crystal  symmetry  case  functional  ¹⁴N quadrupole coupling constant e²qQ/h [MHz]  spin-up minus spin-down electron count in the atom's Voronoi cell [electrons]
wurtzite AlN  P63mc  Os on Al's site, charge -1, spin 1, about C3v symmetry, nucleus: N with 4 Al at 1.88 to 1.90 Å, 3.61 Å from the atom with the most spin, mean of 3 alike  r2SCAN on HSE06 geometries  -0.12  0.012